Simulation summary

## Nb2Sn3S6Se4 (Cm, No. 8), two-dimensional crystal, 1-layer slab
HISS results
ionization potential (IP): 5.94 eV